With GGA-PBEsol, we obtain for CrB-type strontium monosilicide (001) [Cmcm, No. 63] (12.1 Å thick film) a workfunction of 2.9 eV. With r2SCAN+rVV10, we obtain for PdCuSi4 [R-3m, No. 166] a computed band gap Eg of 0.0 eV.